Calculated properties

corundum-type indium sesquioxide (R-3c), neutral In vacancy (VIn), in the oxygen-rich limit, using a cell of 30 atoms | MACE-MPA-0+D3(BJ) (machine-learned potential) | E_form: 3.75 eV
OSe2TeZn4 (P-42m) | DFT (PBE) | volumetric mass density: 5.396 g/cm^3 | mean nearest-neighbour distance: 2.266 Å | lattice constant a: 5.562 Å | unit-cell parameter c: 5.600 Å | mean interatomic distance between selenium and its 4 nearest neighbouring atoms: 2.502 Å | mean interatomic distance between oxygen and its 4 nearest neighbouring atoms: 2.105 Å
Bi3SbSe3Te3, I substitutional on Se (ISe) (next to 3 Bi) in a sheet, substitution level 1/6 | r2SCAN meta-GGA | workfunction: 4.36 eV
BiSbSe3, Mn substituting for Bi in a sheet, 25% Mn | DFT (PBEsol) (remark: doubtful) | workfunction: 5.34 eV
rock-salt scandium(III) nitride (Fm-3m) | DFT (PBEsol) | lattice constant a: 4.464 Å | volumetric mass density: 4.402 g/cm^3 | mean nearest-neighbour distance: 2.232 Å | mean interatomic distance between scandium and its 6 nearest neighbouring atoms: 2.232 Å; vs measured: a = 4.501 Å (rock-salt, relaxed), density 4.2 g/cm³
CN5Zr6 (P2/m) | r2SCAN meta-GGA | lattice constant a: 5.653 Å | lattice parameter b: 3.261 Å | unit-cell parameter c: 7.970 Å
Cu3Au-type Ir3Nb, (111) surface, 4.5-Å-thick slab | PW91 | mean density of states in a window of roughly ±0.2 eV centred on EF: 1.209 states/eV per atom
SSeSn, free-standing 2D crystal | DFT (PBEsol) (remark: doubtful) | ionisation energy: 6.00 eV
L12 Cu3Pd (Pm-3m) | DFT (PBE) | incompressibility: 149 GPa
pyrite-type palladium disulfide, Te substitutional on S (TeS), substitution level 1/16 | DFT (PBE) | substitutional energy: 0.27 eV
MoTe4W (C2/m) | GLLB-SC (remark: doubtful) | me*: 0.43 m₀
Tl3AsSe3 (R3m), I substituting for Se, 1 in 12 | DFT (PBE) | net μ_spin per cell: 1 μB | maximum atom-resolved spin moment: 0.175 μB